Calculated properties

With r2SCAN+U, we obtain for KFe2(HSeO3)(SeO3)3 [P2] a mean Bader basin volume (K) of 19.5 Å³, a mean Bader basin volume (Fe) of 7.7 Å³, a mean Bader basin volume (H) of 1.5 Å³, a mean Bader basin volume (Se) of 15.7 Å³ and a mean Bader basin volume (O) of 15.0 Å³.
Calculations on orthorhombic Sc5Pt2 intermetallic [#72] with r²SCAN yield a states at the Fermi level of 0.93 per eV per atom.
With r2SCAN+rVV10, we obtain for Cu2HgGeTeSe3 [Cm] an elastic constant (C44) of 31.6 GPa, an elastic constant (C55) of 32.7 GPa, an elastic constant (C66) of 15.0 GPa, an elastic constant (C15) of -0.7 GPa, an elastic constant (C25) of -0.3 GPa and an elastic constant (C35) of -0.6 GPa.
Calculations on monoclinic La2Rh2Sn3 intermetallic [#12] with r²SCAN yield an elastic constant (C11) of 132 GPa, an elastic constant (C12) of 69.2 GPa, an elastic constant (C13) of 63.0 GPa, an elastic constant (C22) of 144 GPa, an elastic constant (C23) of 80.0 GPa and an elastic constant (C33) of 122 GPa.
With r²SCAN, we obtain for trigonal SrZrPt2Zn2 intermetallic [#164] (remark: metallic, and in good metals electrons carry most of the heat) an electronic thermal conductivity by Wiedemann Franz at 300 K of 20 W/(m K), a bulk over shear modulus of 3.42, a longitudinal sound speed of 3.58 km/s, a transverse sound speed of 1.64 km/s, a mean sound speed of 1.85 km/s, a Debye temperature of 200 K and a minimum lattice thermal conductivity of 0.51 W/(m K).
With r2SCAN+rVV10, we obtain for tetragonal rubidium manganese sulfide (Rb4MnS4) [#137] an electrons per atom (filled shells, Rb 4p) of 6.0, a band centre from the Fermi level (filled shells, Rb 4p) of -11.23 eV, an electrons per atom (filled shells, Mn 3d) of 5.3, a band centre from the Fermi level (filled shells, Mn 3d) of -3.33 eV, an electrons per atom (filled shells, S 3p) of 5.0 and a band centre from the Fermi level (filled shells, S 3p) of -2.23 eV.
With r2SCAN+U, we obtain for Rb2Cu3CrF12 [C2/m] a calculated band gap of 1.09 eV.
Calculations on monoclinic C6H4Br2O [#14] with r2SCAN+rVV10 yield an energy above hull of 237 meV/atom, a cohesive energy of 4.85 eV/atom and a density of 2.50 g/cm³.
With r²SCAN, we obtain for Sc4CoRu2Ga [R-3m] an electrons per atom (filled shells, Sc 3d) of 1.9, a band centre from the Fermi level (filled shells, Sc 3d) of -1.92 eV, an electrons per atom (filled shells, Co 3d) of 7.9, a band centre from the Fermi level (filled shells, Co 3d) of -1.81 eV, an electrons per atom (filled shells, Ru 4d) of 7.5 and a band centre from the Fermi level (filled shells, Ru 4d) of -2.02 eV.
With r2SCAN+rVV10, we obtain for monoclinic SrPd2Bi2 intermetallic [#12] a colour CIELAB (L*) of 76, a colour CIELAB (a*) of -4, a colour CIELAB (b*) of 10 and a colour CIELAB (C*) of 11.
Calculations on monoclinic Ag3HgBr2F6 [#12] with r²SCAN yield a volume of 19.3 Å³/atom.
Calculations on monoclinic TiGeO4 [#14] with r²SCAN yield an electron density of states mass of 1.5 m_e, an effective density of conduction states at 300 K of 4.8e+19 per cm³, a distance to the next conduction band of 0.20 eV, a hole mass of 1.7 m_e, a hole density of states mass of 1.7 m_e and an effective density of valence states at 300 K of 5.6e+19 per cm³.
Calculations on monoclinic titanium molybdenum silicide (Ti2Mo3Si4) [#14] with r²SCAN yield a resistivity times mean free path along worst axis of 17.1 ×10⁻¹⁶ Ω m².
With r²SCAN, we obtain for ZrPd6In5 [Immm] a volume of 17.6 Å³/atom.
Calculations on monoclinic Zr2IrGa3 intermetallic [#8] with r²SCAN yield a bulk modulus of 142 GPa.
With r²SCAN, we obtain for orthorhombic barium palladium hydride (BaPdH4) [#63] an interband ε2 (3 eV) of 1.6 and an interband ε2 (5 eV) of 2.5.
With r2SCAN+rVV10, we obtain for SiC3H9Cl [P21/m] a mean Bader charge (Si) of 2.93 e, a mean Bader charge (C) of -0.82 e, a mean Bader charge (H) of 0.04 e and a mean Bader charge (Cl) of -0.80 e.
With r²SCAN, we obtain for La2Rh4PtSb3 [P-4m2] a permittivity at 633 nm (ε1) of -1.1 and a permittivity at 633 nm (ε2) of 16.
Calculations on LaPtGa2Ge [I4mm] with r²SCAN yield a bulk modulus of 97 GPa.
Calculations on orthorhombic lanthanum palladium silicide (La3Pd4Si4) [#71] with r²SCAN yield an electrons per atom (filled shells, Si 3p) of 2.9 and a band centre from the Fermi level (filled shells, Si 3p) of -2.79 eV.
With r²SCAN, we obtain for tetragonal Rb5Nb3OF18 [#108] a field gradient Vzz (O) of -1.08 ×10²¹ V/m², a field gradient's asymmetry (O) of 0.00, a quadrupole coupling size (O) of 0.667 MHz and a highest NQR line (O) of 0.200 MHz.
With r²SCAN, we obtain for trigonal barium rhodium vanadium oxide (BaRhV2O8) [#147] a calculated band gap of 0.25 eV.
With r2SCAN+rVV10 shifted to the HSE06 gap, we obtain for rhombohedral potassium yttrium neptunium selenide (K4Y3NpSe8) [#166] a refractive index at 589 nm (across c) of 2.61 and a refractive index at 589 nm (along c) of 2.27.
Calculations on Fe15Ge [Cmmm] with r²SCAN yield a nearest neighbours (Fe–Fe) of 2.45 Å and a nearest neighbours (Fe–Ge) of 2.49 Å.